Simulation summary

Crystal; Symmetry; System; Method; Remark; Result
H2S on clean Cu(100); -; associative (non-dissociative) adsorption at 0.99 nm⁻²; r2SCAN+rVV10; -; "net Bader charge of the adsorbate 0.08 e; change in surface work function due to the adsorbate -0.58 eV"
Ni(CH2CHCH2)2 on the Si-terminated (111) surface of NiSi2; -; -; rev-vdW-DF2; -; "ΔZPVE on adsorption 0.03 eV; net Bader charge of the adsorbate -1.21 e; adsorption-induced work function shift Δφ for a surface area of 1.15 nm² per adsorbate -0.55 eV; highest adsorbate normal-mode frequency (harmonic approximation) 3102 cm⁻¹"
a-Ga-Zn-O (cation ratio Ga:Zn = 1:1); -; "Ga atom (neighbours O at 1.78, 1.84 and 1.87 Å; nearest metal Zn at 2.71 Å; 1.93 Å from the defect) with the most spin in its sphere at an O vacancy holding two H (charge +1; as H2; the missing O was bonded to 2 Ga and 2 Zn; nearest metals Ga at 1.9 Å, Zn at 2.4 Å, Zn at 3.0 Å, Zn at 3.0 Å and Ga at 3.1 Å)"; HSE06 on r2SCAN geometries; "not checked against measurements; a learned potential made the glass; this method's Ga and In couplings were 30 to 70% too small in two measured radicals; the isotropic part lacks core polarization; this form is never the stable one in HSE06"; "⁶⁹Ga isotropic HFC constant 1388 MHz; principal hyperfine parameter Aii(⁶⁹Ga), smallest by absolute value 1326 MHz; principal ⁶⁹Ga HFCC (middle in magnitude) 1332 MHz; gallium-69 principal hyperfine parameter A of largest magnitude 1505 MHz"
MoCl5-adsorbed α-cristobalite SiO2 (101) surface, 4.9 single silanol groups/nm²; -; associative (non-dissociative) adsorption at 0.61 nm⁻²; r2SCAN+rVV10; -; "surface preparation energy (distortion to the adsorption geometry) 0.26 eV; energy cost of distorting the adsorbate from its free geometry to its adsorbed geometry 0.44 eV; interaction term of the adsorption energy, with adsorbate and surface in their deformed geometries -1.68 eV; Ec^nl contribution to E_ads -0.43 eV; ΔZPVE upon adsorption 0.02 eV; harmonic wavenumber of the highest-frequency adsorbate mode 411 cm⁻¹"
gas-phase reaction SiI(NMe2)3 → Si(NMe2)3 + I; -; -; ωB97M(2)//PBE0-D3(BJ); -; enthalpy of bond dissociation at 298 K 349.8 kJ mol⁻¹
Al_Hf–V_O pair at the 180° (010) DW in polar o-phase HfO2 (Pca2_1); -; sign change of the tetragonal order parameter at a locally Pbca wall, polar sheets in register, charge +1 defect at (x, y, z) = (0, 0, 0) and (0.25, -0.25, 0.25) of the nonpolar parent cell, 3-fold O site, one such defect every 53 Å² of wall; r2SCAN+rVV10; "not checked against measurements; uncorrected for its images' field, which can attract the wall"; "Eb to the domain wall (positive if attractive) -0.003 eV; magnitude of ΔE between the domains on either side of the wall 0.330 eV"
otherwise H-terminated Si(001)-(2×1) with nonrebonded SB steps; -; reaction BCl3(g) → BCl2* + Cl* (dissociative adsorption) at two neighbouring atoms of a step's edge (bare Si and bare Si), surface cell area 4.73 nm²; r2SCAN+rVV10; "this method missed its lab check on barriers; a spin crossing wasn't calculated; no saddle was found"; activation energy from the start of the reaction path 0.00 eV
reaction Al(N(CH3)2)3(g) + IrF6(g) + 3/2 H2(g) → IrAl(s) + 3 CH3NCH2(g) + 6 HF(g); -; -; rev-vdW-DF2; this method missed its lab check, putting depositions too far uphill; "reaction energy from total electronic energies -3.50 eV; Gibbs free energy of reaction at 200 °C and 1 bar partial pressure of each gas -7.71 eV; Gibbs free energy of reaction at 300 °C and 1 bar partial pressure of each gas -8.55 eV; Gibbs free energy of reaction at 400 °C and 1 bar partial pressure of each gas -9.40 eV"
4H-SiC; -; Ir interstitial, lowest-energy configuration for each charge state; DD-r2SCAN; not checked against measurements; "E(+/0) - E_VBM 1.90 eV; shift per unit pressure of the (+1/0) defect level measured from the valence band edge, ET − EV 2 meV/GPa; pressure derivative of the (+1/0) level depth below the conduction-band minimum 1 meV/GPa"
insertion WF6(g) + SiF2(g) → W(SiF3)F5(g); -; -; r2SCAN-D4//ωB97X-D3(BJ) (ωB97X-V for some structures); the same calculation in ωB97M-V missed its lab check on activation energies; Δ‡H at 298 K (singlet PES, referenced to separated reactants) 40.0 kJ mol⁻¹
bare a-InGaZnO4 surface; -; "N atom (in C8H24N4Ta; bonded to 2 C and Ta; N-C 1.45 to 1.46 Å, N-Ta 2.00 Å; one of 2 alike) of the adsorbed product of the step Ta(NMe2)5 → Ta(NMe2)4* + NMe2*, adsorbed at a surface density of 0.86 × 10¹⁴ per cm²"; r2SCAN ΔSCF on r2SCAN+rVV10 geometries; "not checked against measurements; one small patch, and a learned potential made the glass; the product may have lower forms"; "core-level N 1s binding-energy shift (relative to N bonded to 2 C and Ta in gaseous Ta(NMe2)5, the mean over its unlike such atoms) 1.09 eV; initial-state part of the N 1s shift (relative to N bonded to 2 C and Ta in gaseous Ta(NMe2)5, the mean over its unlike such atoms) 1.99 eV; final-state (screening) part of the N 1s shift (relative to N bonded to 2 C and Ta in gaseous Ta(NMe2)5, the mean over its unlike such atoms) -0.90 eV"
gas-phase reaction Rh(EtCp)(cod) → Rh(cyclo[C(CH2)CHCHCHCH])(cod) + CH3; -; cod: 1,5-cyclooctadiene; a collision-limit estimate on r2SCAN-D4//PBE0-D3(BJ) with Lindemann falloff; not checked against measurements; upper-limit log10 k (k in s⁻¹) at 300 °C with 100 Pa of N2 as bath gas -7.2
HfN; Fm-3m; Co impurity, rich limits from the elemental reference phases or the onset of spontaneous vacancy formation, neglecting secondary compound phases; optB86b-vdW on r2SCAN geometries; the same calculation in r2SCAN missed its lab check; "equilibrium Ea for Hf-vacancy-assisted diffusion from the ground-state site, Hf-rich 6.20 eV; activation energy for N-vacancy-mediated diffusion at equilibrium under Hf-rich conditions, referenced to the most stable site 2.86 eV; activation energy for Hf-vacancy-mediated diffusion at equilibrium under N-rich conditions, referenced to the most stable site 3.01 eV; equilibrium Ea for N-vacancy-assisted diffusion from the ground-state site, N-rich 6.31 eV"
bare TiN(100) surface; -; "reaction [C2H5S]* + Ru(tmm)(CO)3 → [C2H5S]Ru(tmm)(CO)2* + CO (Ru(tmm)(CO)3 = tricarbonyl(trimethylenemethane)ruthenium) at a full inhibitor layer of ethanethiol (bound by EtSH → C2H5S* + ½ H2; 5.0 per nm²), 1.78 nm² surface unit cell"; rev-vdW-DF2//r2SCAN+rVV10; "not checked against measurements; an unconfirmed saddle; other bonds change too"; transition-state energy referenced to the reactants at infinite separation 1.87 eV
amorphous In-Ga-Zn oxide (In:Ga:Zn = 1:3:2); -; nearest metal to an H on metal at interstitial H (charge -1); LAK ΔSCF on r2SCAN geometries; "not checked against measurements; a learned potential made the glass; some sites aren't minima in HSE06; some sites include a lasting rearrangement of the glass; most sites probably have a lower form"; Zn 2p ΔBE spread (1σ over the 10 selected sites that are Zn) 0.26 eV
Al(C2H5)2Br_ad → Al(C2H5)2_ad + Br_ad on Al-terminated γ-TiAl (110); -; -; optB88-vdW//rev-vdW-DF2; "the same calculation in rev-vdW-DF2 missed its lab check; a reactant or product has no intact minimum; further bonds break past the saddle"; "activation barrier relative to the adsorbed reactant 0.13 eV; apparent activation energy relative to the gas-phase reactant -1.39 eV"